Te₂SeO₇, 2D form by r2SCAN meta-GGA => ionization energy 8.47 eV
RbHgBr3 in C2/m, (001) surface, 10.2 Å film by WC => ionization energy 6.36 eV